Simulation summary

Crystal  Space group  System  Functional  Remark  Result
the gas-phase reaction BiH2(OiPr) → BiH2(OH) + propene  -  -  transition-state theory on CCSD(T)//PBE0-D3(BJ)  not checked against measurements  log10 of the HPL rate constant k∞ in s⁻¹ at 200 °C -13.8; log10 of the HPL rate constant k∞ in s⁻¹ at 300 °C -9.0; log10 of the HPL rate constant k∞ in s⁻¹ at 400 °C -5.6
4H-SiC  P63mc, no. 186  O interstitial, 4H polytype, charge -1, spin 1/2, about Cs symmetry, nucleus: C with 4 Si at 1.88 to 1.89 Å, 4.47 Å from the atom with the most spin, mean of 2 alike  DD-PBE0 on HSE06 geometries  this charge is never the stable one; probably depends on the cell's size  isotropic ¹³C hyperfine coupling constant 24.9 MHz; dipolar ¹³C hyperfine coupling constant T (A∥ = a_iso + 2T) 1.04 MHz; Voronoi spin population of the atom 0.013 electrons
a-SiO2 (4.1 OH/nm²)  -  (cyclopentadienyl)tris(dimethylamido)hafnium adsorbed on a full inhibitor layer of butyltrihydroxysilane (bound by Si(nBu)(OH)3 + H* → SiC4H11O2* + H2O; 2.8 per nm²), less one molecule per cell,, 1.45 nm² cell, gas at 10 Pa  transition-state theory on optB88-vdW//r2SCAN+rVV10  not checked against measurements; a better pose may have been missed; one patch of a glass that a learned potential made; the slab has a lower form; with estimated vibrations  lg θ_eq for molecular adsorption at 250 °C, with no reactions considered -4.5
hydroxylated m-ZrO2(-111) surface (coverages in nm⁻²: terminal OH 2.3, bridging OH 2.3, H2O 2.3)  -  band of the O-H stretch of hydrogen-bonded OH2 bonded to Zr (3 modes per cell), 1.3 nm² cell  PBEsol  not checked against measurements; rough, from few k-points  IR intensity per cell summed over both in-plane directions 7000 km/mol
zincblende GeSi  -  C at the Ge position, ordered model, neutral  r2SCAN  -  diagonal element of the isotropic on-site force-constant matrix of C 12.5 eV/Å²
gas-phase reaction TiCpCl3 → TiCpCl2 + Cl  -  -  a collision-limit estimate on ωB97M(2)//PBE0-D3(BJ)  not checked against measurements  common logarithm of an upper bound on the high-pressure-limit rate constant in s⁻¹ at 200 °C -21.4; common logarithm of an upper bound on the high-pressure-limit rate constant in s⁻¹ at 300 °C -14.5; common logarithm of an upper bound on the high-pressure-limit rate constant in s⁻¹ at 400 °C -9.7
free-standing (001) slab of polar orthorhombic (Pca21) HfO2 with 2 cation layers  -  polar axis c, with 1 × (OH⁻ added on the positive face and H⁺ added on the negative face) per 26 Å² cell  r2SCAN+rVV10  not checked against measurements  surface stress along the 5.01 Å cell edge (tensile positive) 1.11 N/m; tension-positive surface stress at right angles to the cell's 5.01 Å side -0.65 N/m; absolute off-diagonal component of the surface stress tensor, with one axis along the 5.01 Å cell edge 2.71 N/m
the gas-phase dissociative ionization e⁻ + HfCl2(NH3) → HfCl(NH3) + Cl⁺ + 2 e⁻  -  -  r2SCAN-D4//ωB97X-D3(BJ)  not checked against measurements  thermodynamic threshold (T = 0 K) 18.17 eV
hydroxylated rutile SnO2(110), with 4.7 terminal OH and 4.7 bridging OH per nm²  -  full inhibitor layer of (dimethylamino)trimethylsilane (bound by SiMe3(NMe2) + H* → SiC3H9* + C2H7N), 1.29 nm² cell, 2.3 molecules per nm²  ωB97M-V//r2SCAN+rVV10  r2SCAN+rVV10 missed its lab check on layers' densities and losses; this layer may not form  mean reaction energy per molecule -0.90 eV; ΔE_r of re-attaching the weakest-held molecule -0.97 eV
sapphire (Al2O3)  -  Ge at the Al position, charge +1, no free-carrier scattering, 1e20 defects/cm³  r2SCAN + T-matrix and Boltzmann transport  this method missed its lab check on dopants that give free carriers; the defect's scattering is probably a little low  average inverse phonon lifetime due to defects at 2 THz 0.23 ns⁻¹; average inverse phonon lifetime due to defects at 3 THz 1.5 ns⁻¹; average inverse phonon lifetime due to defects at 4 THz 6.8 ns⁻¹; average inverse phonon lifetime due to defects at 6 THz 110 ns⁻¹; average inverse phonon lifetime due to defects at 8 THz 91 ns⁻¹; average inverse phonon lifetime due to defects at 12 THz 68 ns⁻¹
non-crystalline Zr2Al2O7  -  reaction Al-O + H2O → Al-OH + H-O of one molecule with one Al-O bond, at one 1.81 Å bond picked as typical, with the attacked Al bonded to 5 O, and the leaving O to 1 Al and 2 Zr at angles of 112° and 133° to the bond  rev-vdW-DF2 on r2SCAN+rVV10 geometries  barely checked against measurements; a learned potential made the glass; other bonds change too; probably about 0.2 eV too low, to judge by coupled cluster on molecules; the search is unsure in glasses with a metal; the attacked bond doesn't fully break; a higher saddle may lie on the way  energy of the transition state with respect to the separated reactants (free molecule and glass) 1.22 eV
Ta(CH3)2Cl(ads) → Ta(CH3)2(ads) + Cl(ads) on Al-terminated Al3Ta(110)  -  -  rev-vdW-DF2  this method missed its lab check  barrier height from the adsorbed reactant to the transition state 0.52 eV
bare ruthenium (0001) substrate  -  band of the rock of CH2 bonded to C and S (mixed with the rock of CH3 bonded to C; one mode per cell) at the reacting site after the step EtSH → SEt* + H* (EtSH dissociates at a bond to H), 1.0 nm² cell  PBEsol  such values missed their lab check in r2SCAN+rVV10; the product may have lower forms  harmonic frequency 728 cm⁻¹
H interstitial in amorphous In-Ga-Zn-O (In:Ga:Zn = 1:2:1)  -  171-atom sample no. 5  DD-PBE0 + transition-state theory with r2SCAN prefactors  a learned potential made the glass; the activation energy is too high, to judge by measurements; the highest saddle's energy is only estimated  E_a of defect diffusion in charge state +1, 100–400 °C 1.13 eV; log10 of the frequency factor D_0 for diffusion in cm²/s, charge +1, 100–400 °C -1.7
bixbyite In2O3  Ia-3, no. 206  Ca at the In position, charge 0, spin 1/2, on the In site with 6 O at a mean 2.18 Å, about C1 symmetry, nucleus: O with 4 In at 2.13 to 2.29 Å, 2.73 Å from the atom with the most spin  r2SCAN on HSE06 geometries  a lower, rearranged state exists  electric quadrupole interaction constant eQV_zz/h of O-17 -1.78 MHz; Voronoi spin population of the atom 0.125 electrons
reaction cyclo[CCHCHCHCH]* → cyclo[CCCHCHCH]* + H* on Si-terminated C49-TiSi2(021) (axes a < c < b)  -  -  r2SCAN+rVV10//rev-vdW-DF2  the same calculation in rev-vdW-DF2 missed its lab check  barrier height from the adsorbed reactant to the transition state 0.28 eV
t-ZrO2:Bi (P42/nmc) with 6.25% Bi on the cation sublattice and 1.56% charge-compensating V_O on the O sublattice  -  stress-free, one quasi-random Zr30Bi2O63 cell  LDA  not checked against measurements  mean electronic dielectric constant 5.71
MgO  -  Co at the Mg position  HSE06  less sure for a partly filled d or f shell; the host's gap may be too narrow; this method missed its lab check  double donor level (+1/+2) above E_v 0.34 eV; double donor level (+1/+2) below E_c 6.20 eV; donor level (0/+1) above E_v 1.69 eV; donor level (0/+1) below E_c 4.84 eV; acceptor level (−1/0) above E_v 5.10 eV; acceptor level (−1/0) below E_c 1.44 eV
amorphous In-Ga-Zn-O (In:Ga:Zn = 1:3:2)  -  O atom (neighbours Zn at 1.83 Å (which has 3 O), Ga at 1.85 Å (4 O), In at 2.30 Å (5 O); 2.68 Å from the defect) at an O vacancy (charge +1; the missing O was bonded to 2 In and 2 Zn; nearest metals In at 1.9 Å, In at 2.3 Å, Zn at 2.3 Å, Zn at 2.4 Å and Zn at 3.4 Å)  LAK on r2SCAN geometries  not checked against measurements; a learned potential made the glass; this form is never the stable one in HSE06  isotropic hyperfine interaction constant of the ¹⁷O nucleus -121 MHz; ¹⁷O hyperfine coupling A_xx (smallest-magnitude principal value) -114 MHz; principal value of A(¹⁷O) with the second-largest magnitude -115 MHz; principal ¹⁷O HFCC (largest in magnitude) -133 MHz
interstitial H near SiO2 on Si-strained Si0.75Ge0.25(001)  -  6.8 Å into the Si0.75Ge0.25 from interface 2, bonded to 1 Ge + 1 Si at charge +1, bonded to 1 Si at charge -1  HISS  one site in one model; a metastable level in HSE06; the same calculation in HSE06 missed its lab check  ε(+1/0) − E_VBM, Si0.75Ge0.25 0.90 eV
LaRu2Al2B  P4/mmm, no. 123  r2SCAN structure  PBEsol  -  a-axis ρ₀λ figure of merit in the constant-mean-free-path approximation 27.7 ×10⁻¹⁶ Ω m²; resistivity–mean free path product for transport along c, constant-λ approximation 18.9 ×10⁻¹⁶ Ω m²; resistivity × mean free path (constant MFP, based on direction-averaged conductivity) 24.0 ×10⁻¹⁶ Ω m²
amorphous InGaZnO4 (a-InGaZnO4)  -  O atom (bonded to 2 In and 2 Zn; to 1 In and 2 Zn without the defect; 2.72 Å from the defect) at interstitial H (charge -1; as a hydroxyl; nearest metals Zn at 2.1 Å, Ga at 2.4 Å, In at 2.5 Å, Zn at 2.6 Å and Zn at 2.7 Å)  r2SCAN  not checked against measurements; a learned potential made the glass; metals trap two of the electrons, and in HSE06 such forms are almost never as stable as charge +1; includes a lasting rearrangement of the glass; without the cell's charged background, about 0.2 eV higher per unit of positive charge; with the core hole its sign may differ  initial-state O 1s binding energy relative to the average for oxygen in the defect-free film 0.26 eV; O 1s binding energy shift without final-state effects, relative to the same atom in the absence of the defect 1.02 eV
clean (100) surface of TiN  -  reaction Ru(EtCp)(dmpd) → Ru(EtCp)* + dmpd* (Ru(EtCp)(dmpd) = (2,4-dimethylpentadienyl)(ethylcyclopentadienyl)ruthenium) at a full inhibitor layer of aniline (bound by aniline → C6H6N* + ½ H2; 4.5 per nm²), 1.78 nm² cell  r2SCAN+rVV10  not checked against measurements; a surface atom is drawn up, over an unknown barrier; from a constrained structure, not a true saddle; its electronic state is in doubt  TS energy relative to separated reactants 5.85 eV; activation barrier relative to the adsorbed state 6.40 eV; E_TS(inhibited) − E_TS(uninhibited), each at its best site 5.76 eV
Si  -  monovacancy complexed with the Li interstitial, charge +1, spin 1, about Cs symmetry, nucleus: Si with 4 Si at 2.36 to 2.37 Å, 3.68 Å from the atom with the most spin, mean of 2 alike  PBEsol on HSE06 geometries  the isotropic part lacks core polarization  Fermi-contact hyperfine coupling a for silicon-29 -8.99 MHz; axial spin-dipolar term b of the ²⁹Si A-tensor (A∥ = a_iso + 2b) -2.11 MHz